Ca3AgGe3 (Cmcm) / DFT-r2SCAN / E_f: -0.62 eV per atom